OsHfAs [P-62m, no. 189] was studied in DFT (r2SCAN), where its shear elastic modulus equals 77 GPa and its Young's modulus E equals 207 GPa. AlPd2Sr2 [Fdd2, no. 43] was studied in DFT (r2SCAN), where its shear elastic modulus equals 24 GPa and its Young's modulus E equals 63 GPa.